* gas-phase reaction Ir(allyl)(chd) → Ir(chd) + allyl, chd: 1,3-cyclohexadiene: a collision-limit estimate on ωB97M(2)//PBE0-D3(BJ) (remark: not checked against measurements) log10 of the upper limit to the high-pressure-limit rate constant (s⁻¹) at 200 °C -26.7, log10 of the upper limit to the high-pressure-limit rate constant (s⁻¹) at 300 °C -18.6, log10 of the upper limit to the high-pressure-limit rate constant (s⁻¹) at 400 °C -12.8
* a-InGaZnO4 (low density, 5.24 g/cc), Ga atom (neighbours O at 1.83, 1.83 and 1.87 Å; H at 1.62 Å; nearest metal Ga at 3.03 Å; 1.62 Å from the defect) at an O vacancy holding one H (charge -1; as H on metal; the missing O was bonded to 2 In and 1 Ga; nearest metals Ga at 1.8 Å, In at 2.2 Å, In at 2.5 Å, Ga at 3.2 Å and In at 3.5 Å): r²SCAN ΔSCF (remark: not checked against measurements; a learned potential made the glass; metals trap two of the electrons, and in HSE06 such forms are almost never as stable as charge +1; includes a lasting rearrangement of the glass; without the cell's charged background, about 0.2 eV higher per unit of positive charge) ΔBE(Ga 2p) relative to the Ga mean in the defect-free film 0.17 eV
* cyclo[C(CCH3)CHCHCHCH]* on Si-terminated CoSi2(111): rev-vdW-DF2 sum of net atomic Bader charges over the adsorbate -1.30 e, ΔΦ upon adsorption (1 adsorbate per 1.12 nm²) -0.81 eV, highest-frequency harmonic mode of the adsorbate 3119 cm-1
* a-InGaZnO (In:Ga:Zn = 1:3:2), H atom (of a hydroxyl; nearest O at 0.994 and 1.71 Å; its O has Ga at 1.84 Å (which has 4 O), Zn at 2.15 Å (4 O), In at 2.64 Å (5 O)) at interstitial H (charge -1; as a hydroxyl; nearest metals Ga at 2.3 Å, Zn at 2.6 Å, Ga at 2.7 Å, Zn at 2.9 Å and Zn at 3.3 Å): LAK on r²SCAN geometries (remark: such values missed their lab check, which had only other elements; a learned potential made the glass; metals trap two of the electrons, and in HSE06 such forms are almost never as stable as charge +1) ²H quadrupole coupling constant C_Q 0.210 MHz, quadrupole asymmetry parameter η 0.15